Calculated properties

SevenNet-0+D3(BJ) (machine-learned potential) run on trigonal GeSi3O8 in P321, P321 order with 50% unlike pairs finished: ΔE relative to the P3 configuration = 0.105 meV per atom